Simulation summary

With r2SCAN, we obtain for Ni2CrGaO5 (P63/mmc) a maximum local spin moment of 2.980 μB.

Calculations on Al$_{2}$PAs (P3m1) with r2SCAN yield a theoretical VBM–CBM gap of 2.0 eV.

With RPBE, we obtain for CoSi (Fm-3m) (remark: doubtful: it includes the strain energy of another functional's geometry) a relative energy E$_{rel}$ (reference: Pmmn structure) of 514.5 meV atom⁻¹.

Calculations on BaO$_{2}$ (Pnma) with RPBE yield a theoretical lowest direct band-gap energy E$_{dir}$ of 3.726 eV.

With PET-OMat-S (machine-learned potential), we obtain for Rh$_{2}$Ni$_{3}$Al$_{10}$ (P4/mmm) (+3% biaxial strain in the (001) plane) an E$_{strain}$ of 17.05 meV atom⁻¹ and a mean in-plane normal stress in the tension-positive convention of 5.559 GPa.

With revPBE, we obtain for Zr$_{2}$VWMn$_{4}$ (R$\bar{3}$m) an electronic DOS in a window of about ±0.2 eV centered on the Fermi energy of 0.625 states/eV per atom.

With PBE, we obtain for YScAlN$_{3}$ (P3m1) (+0.5% biaxial strain in the (0001) plane) a theoretical lowest direct band-gap energy E$_{dir}$ of 1.542 eV.

Calculations on HfTi$_{3}$Si$_{2}$Ge$_{2}$ (Pm) (at 6 GPa) with MACE-MPA-0 (machine-learned potential) yield a V/N of 15 Å^3/atom.